compound  case  functional  remark  result
non-crystalline In-Zn oxide of metal composition In:Zn = 1:5  Zn atom (bonded to 3 O; to 4 O without the defect; 2.75 Å from the defect) at an O vacancy holding one H (charge -1; as H on metal; the missing O was bonded to 4 Zn; nearest metals Zn at 1.8 Å, Zn at 1.9 Å, Zn at 2.1 Å, Zn at 2.7 Å and Zn at 3.1 Å)  LAK on r²SCAN geometries  such values missed their lab check; a learned potential made the glass; it may ionize in a larger cell; metals trap two of the electrons, and in HSE06 such forms are almost never as stable as charge +1  ⁶⁷Zn quadrupole coupling constant (C_Q) 54.3 MHz
amorphous InGaZnO4 generated with a cooling rate of 3 K/ps  Zn atom (bonded to 4 O at 1.94 to 2.01 Å), pristine structure from quench run 4  LAK on r²SCAN geometries  such values missed their lab check; a learned potential made the glass  ⁶⁷Zn quadrupole coupling constant (C_Q) 18.0 MHz
amorphous In-Ga-Zn-O (In:Ga:Zn = 2:1:2)  Zn atom (bonded to 4 O at 1.85 to 2.04 Å), pristine structure from quench run 4  r²SCAN with semicore states  such values missed their lab check; a learned potential made the glass  ⁶⁷Zn quadrupole coupling constant (C_Q) -25.1 MHz
amorphous In-Ga-Zn-O (In:Ga:Zn = 2:1:1)  Zn atom (bonded to 4 O; 3.66 Å from the defect) at an O vacancy holding one H (charge -1; as H on metal; the missing O was bonded to 1 In and 2 Ga; nearest metals Ga at 1.9 Å, In at 2.0 Å, Ga at 2.7 Å, Zn at 3.1 Å and Zn at 3.3 Å)  r²SCAN  such values missed their lab check; a learned potential made the glass; it may ionize in a larger cell; metals trap two of the electrons, and in HSE06 such forms are almost never as stable as charge +1  ⁶⁷Zn quadrupole coupling constant (C_Q) -23.1 MHz; asymmetry parameter of the nuclear quadrupole interaction 0.73
non-crystalline In-Zn oxide of metal composition In:Zn = 1:2  Zn atom (bonded to 4 O; 3.43 Å from the defect) at interstitial H (charge -1; as H on metal; nearest metals Zn at 1.6 Å, Zn at 1.8 Å, Zn at 2.3 Å, Zn at 3.1 Å and In at 3.3 Å)  r²SCAN  such values missed their lab check; a learned potential made the glass; usually not the lowest form at this charge; includes a lasting rearrangement of the glass  ⁶⁷Zn quadrupole coupling constant (C_Q) 12.1 MHz; asymmetry parameter of the nuclear quadrupole interaction 0.80
amorphous In-Ga-Zn-O (In:Ga:Zn = 1:1:4)  Zn atom (bonded to 4 O at 1.97 to 2.00 Å), pristine structure from quench run 4  HSE06 on r²SCAN geometries  such values missed their lab check; a learned potential made the glass  ⁶⁷Zn quadrupole coupling constant (C_Q) 22.8 MHz
amorphous In-Ga-Zn-O (In:Ga:Zn = 3:1:1)  Zn atom (bonded to 3 O; to 4 O without the defect; 2.79 Å from the defect) at an O vacancy (charge +2; the missing O was bonded to 2 In and 2 Zn; nearest metals In at 2.2 Å, In at 2.3 Å, Zn at 2.4 Å, Zn at 2.8 Å and Zn at 3.0 Å)  HSE06 on r²SCAN geometries  such values missed their lab check; a learned potential made the glass  ⁶⁷Zn quadrupole coupling constant (C_Q) 50.3 MHz
amorphous In-Ga-Zn-O (In:Ga:Zn = 1:3:6)  Zn atom (bonded to 4 O; 2.59 Å from the defect) at interstitial H (charge -1; as a hydroxyl; nearest metals Ga at 2.4 Å, Zn at 2.5 Å, Zn at 2.6 Å, Zn at 2.7 Å and Ga at 2.9 Å)  HSE06 on r²SCAN geometries  such values missed their lab check; a learned potential made the glass; metals trap two of the electrons, and in HSE06 such forms are almost never as stable as charge +1; includes a lasting rearrangement of the glass  ⁶⁷Zn quadrupole coupling constant (C_Q) 17.9 MHz
amorphous In-Zn oxide (In:Zn = 1:3)  Zn atom (bonded to 4 O; 3.41 Å from the defect) at an O vacancy holding two H (charge +2; as one H on metal and a hydroxyl; the missing O was bonded to 1 In and 3 Zn; nearest metals Zn at 1.9 Å, Zn at 1.9 Å, In at 2.4 Å, Zn at 2.5 Å and Zn at 3.0 Å)  r²SCAN  such values missed their lab check; a learned potential made the glass  ⁶⁷Zn quadrupole coupling constant (C_Q) -11.6 MHz; asymmetry parameter of the nuclear quadrupole interaction 0.08
amorphous In-Ga-Zn-O (In:Ga:Zn = 1:4:1)  Zn atom (bonded to 4 O; to 5 O without the defect; 3.74 Å from the defect) at interstitial H (charge -1; as a hydroxyl; nearest metals Ga at 2.4 Å, Ga at 2.4 Å, Ga at 2.5 Å, In at 2.7 Å and In at 2.9 Å)  LAK on r²SCAN geometries  such values missed their lab check; a learned potential made the glass; metals trap two of the electrons, and in HSE06 such forms are almost never as stable as charge +1; includes a lasting rearrangement of the glass  ⁶⁷Zn quadrupole coupling constant (C_Q) 16.4 MHz
amorphous In-Ga-Zn oxide (In:Ga:Zn = 1:1:2)  Zn atom (bonded to 5 O; 3.59 Å from the defect) at an O vacancy (charge +2; the missing O was bonded to 2 In and 2 Zn; nearest metals Zn at 2.0 Å, In at 2.4 Å, In at 2.4 Å, Zn at 3.0 Å and Ga at 3.4 Å)  r²SCAN  such values missed their lab check; a learned potential made the glass; includes a lasting rearrangement of the glass  ⁶⁷Zn quadrupole coupling constant (C_Q) 25.9 MHz; asymmetry parameter of the nuclear quadrupole interaction 0.70
amorphous In-Ga-Zn-O (In:Ga:Zn = 2:2:1)  Zn atom (bonded to 4 O; 3.38 Å from the defect) at interstitial H (charge +1; as a hydroxyl; nearest metals Ga at 2.4 Å, In at 2.6 Å, In at 2.7 Å, In at 3.0 Å and Ga at 3.3 Å)  HSE06 on r²SCAN geometries  such values missed their lab check; a learned potential made the glass; includes a lasting rearrangement of the glass  ⁶⁷Zn quadrupole coupling constant (C_Q) 14.7 MHz
amorphous In-Ga-Zn-O (In:Ga:Zn = 5:1:6)  Zn atom (bonded to 4 O; 3.23 Å from the defect) at an O vacancy (charge 0; the missing O was bonded to 2 In and 1 Ga; nearest metals Ga at 1.5 Å, In at 1.8 Å, Zn at 3.2 Å, In at 3.3 Å and Zn at 3.4 Å)  HSE06 on r²SCAN geometries  such values missed their lab check; a learned potential made the glass; includes a lasting rearrangement of the glass  ⁶⁷Zn quadrupole coupling constant (C_Q) 27.5 MHz
non-crystalline Ga-Zn oxide of metal composition Ga:Zn = 1:5  Zn atom (neighbours O at 1.93, 1.99, 2.02 and 2.05 Å; nearest metal Zn at 2.96 Å; 2.33 Å from the defect) at interstitial H (charge +1; as a hydroxyl; nearest metals Zn at 2.3 Å, Zn at 2.4 Å, Zn at 2.5 Å, Zn at 2.7 Å and Zn at 2.7 Å)  r²SCAN  such values missed their lab check; a learned potential made the glass; includes a lasting rearrangement of the glass  ⁶⁷Zn quadrupole coupling constant (C_Q) 32.6 MHz; asymmetry parameter of the nuclear quadrupole interaction 0.30
amorphous In-Ga-Zn-O (In:Ga:Zn = 5:1:3)  Zn atom (bonded to 5 O; to 4 O without the defect; 2.12 Å from the defect) at an O vacancy (charge +2; the missing O was bonded to 3 In and 1 Zn; nearest metals Zn at 2.1 Å, In at 2.5 Å, In at 2.8 Å, In at 2.9 Å and Zn at 3.2 Å)  LAK on r²SCAN geometries  such values missed their lab check; a learned potential made the glass; includes a lasting rearrangement of the glass; the sign means little, as η is near 1  ⁶⁷Zn quadrupole coupling constant (C_Q) -15.2 MHz
amorphous In-Ga-Zn oxide (In:Ga:Zn = 1:2:1)  Zn atom (bonded to 4 O; 2.47 Å from the defect) at interstitial H (charge -1; as a hydroxyl; nearest metals Ga at 2.4 Å, Zn at 2.5 Å, Zn at 2.5 Å, In at 2.6 Å and Ga at 2.8 Å)  LAK on r²SCAN geometries  such values missed their lab check; a learned potential made the glass; metals trap two of the electrons, and in HSE06 such forms are almost never as stable as charge +1  ⁶⁷Zn quadrupole coupling constant (C_Q) -20.3 MHz